According to r2SCAN+rVV10, an F atom (bonded to C, and to Ti of the surface) of intact adsorbed octafluorocyclobutane on pristine (101) facet of anatase TiO₂ (coverage 0.86 per nm²) has a F–C bond length of 1.36 Å, a F–Ti bond length to the surface of 2.44 Å and a height relative to the topmost heavy atom of the surface before adsorption of 1.5 Å.
According to r2SCAN+rVV10, an F atom (in C2H2F3O2; bonded to C; one of 3 alike) of reacted CF3COOH (turned into C2H2F3O2 (with H from the slab, on Si)) on Si(111) with a full monolayer of H, one bound to each top Si atom (coverage 0.87 per nm²) (remark: other products may be lower) has a F–C bond length of 1.34 Å and a height relative to the topmost heavy atom of the surface before adsorption of 3.5 Å.
At the r2SCAN+rVV10 level, an F atom (bonded to C; one of 2 alike) of intact adsorbed CF3 on O-covered Ir(111) (0.25 ML, fcc sites, 2×2) (coverage 0.98 per nm²) (remark: a bond of the surface opens) shows a F–C bond length of 1.32 Å and a height relative to the topmost heavy atom of the surface before adsorption of 2.8 Å.
According to HSE06 at r2SCAN's lattice, a Mg_Si-Fᵢ pair in 4H-carborundum (space group No. 186) (4H polytype, charge -1, C1 but nearly Cs symmetry) (remark: the structure changed as it relaxed; further local modes may be missing) has a F-C bond distance at the defect site of 1.409 Å and a Mg-F bond distance at the defect site of 1.776 Å.
According to r2SCAN+rVV10, an F atom (in CF; bonded to C) of reacted CF2 (split into CF (on Al and O) and F (on Al)) on bare a-Al₂O₃ surface (coverage 0.90 per nm²) (remark: one small patch, and a learned potential made the glass; other products may be lower) has a F–C bond length of 1.33 Å and a height relative to the topmost heavy atom of the surface before adsorption of 2.1 Å.